Q: What does EAM (force field) give for Fe$_2$Co$_3$Pt$_3$Ni$_4$ intermetallic (No. 2)?
A: The bulk modulus B is 189 GPa.

Task: estimate the r2SCAN+D3(BJ)+SOC result for Ti$_{17}$CuAg$_9$ intermetallic (No. 107).
Answer: electronic DOS in a window of about ±0.4 eV centered on the Fermi energy 0.714 states/eV per atom